First-principles data

Formula & Space group & Functional & Result \\
\hline
C16H22La2O14P4 & P-1 & r2SCAN+rVV10 & average atomic basin volume of lanthanum from Bader analysis 18.3 Å^3; average atomic basin volume of hydrogen from Bader analysis 5.0 Å^3; average atomic basin volume of carbon from Bader analysis 10.7 Å^3; average atomic basin volume of phosphorus from Bader analysis 3.5 Å^3; average atomic basin volume of oxygen from Bader analysis 17.7 Å^3 \\
Sr2In3Al & P3m1 & r2SCAN meta-GGA & density of states at the Fermi energy 0.10 per eV per atom \\
monoclinic ThYbGe$_{2}$O$_{7}$ & C2, monoclinic & r2SCAN meta-GGA & nearest-neighbour Ge–O distance 1.75 Å; nearest-neighbour Th–O distance 2.31 Å; nearest-neighbour Yb–O distance 2.31 Å \\
tetragonal AgPdSc$_{2}$ & P4/mmm, tetragonal & r2SCAN meta-GGA & avg. Bader charge (Sc) 1.57 e; avg. Bader charge (Pd) -1.74 e; avg. Bader charge (Ag) -1.41 e \\